First-principles data

Q: What does PBEsol give for Ba$_2$TiSnO$_6$ [P4/mmm] ((001)-plane biaxial strain: +2%)?
A: The energy relative to the unstrained cell is 10.26 meV/atom and the mean in-plane stress, positive in tension is 5.914 GPa.

Q: What does HSE06 give for Hg$_2$ZnSeTe$_2$ [I$\bar{4}$m2]?
A: The computed band gap is 0.33 eV.

Task: estimate the SevenNet-l3i5 (machine-learned potential) result for Ta$_7$CrN$_8$ [P$\bar{3}$m1].
Answer: formation energy -0.85 eV/atom

Q: What does PBEsol give for Na6CdCl8 [Fm-3m]?
A: The volume is 23.4 Å³/atom.

Task: estimate the revPBE result for Au$_5$Pb$_2$O$_6$ [P$\bar{3}$1m].
Answer: density of states within about 0.4 eV of the Fermi level 0.297 states/eV per atom

Q: What does PET-OMAD-S (machine-learned potential) give for Sn2Ge3Se3Te2 [R3m] (+2.4% uniaxial strain along [010])?
A: The energy relative to the unstrained cell is 1.934 meV/atom and the uniaxial stress, positive in tension is 1.046 GPa.

Task: estimate the PBE result for Pd$_2$Ge [P6$_3$/mmc] (at 6 GPa).
Answer: change in volume -3.635 %

Q: What does LDA give for Al3PAsSb [P3m1]?
A: The formation energy is -0.39 eV/atom.